{"formula": "m-zirconium dioxide", "case": "nearest-neighbor Ta_Zr–Ca_Zr pair, charge -2, spin 1/2, about C1 symmetry, nucleus: Zr with 7 O at 1.98 to 2.34 Å, 3.9 Å from the atom with the most spin", "xc": "DD-PBE0 on HSE06 geometries", "remark": "hardly checked against measurements for such a metal; the isotropic part lacks core polarization", "Zr-91 spin-dipolar hyperfine constant A_dip (A∥ = A_iso + 2A_dip) [MHz]": 1.31}
{"formula": "ordered Hf0.5Zr0.5O2", "sg": "#7", "case": "nearest-neighbor N_O–F_O pair, polar orthorhombic phase, Hf and Zr in alternate (001) planes, charge -1, spin 1/2, on the O site with 1 Hf and 2 Zr at a mean 2.11 Å and the O site with 2 Hf and 2 Zr at a mean 2.19 Å, about C1 symmetry, nucleus: Zr with 6 O at 2.11 to 2.41 Å and 1 F at 2.17 Å, with the most spin", "xc": "DD-PBE0 on HSE06 geometries", "remark": "hardly checked against measurements for such a metal; the orbital term is left out, and may be large; the isotropic part lacks core polarization", "Zr-91 spin-dipolar hyperfine constant A_dip (A∥ = A_iso + 2A_dip) [MHz]": -12.7}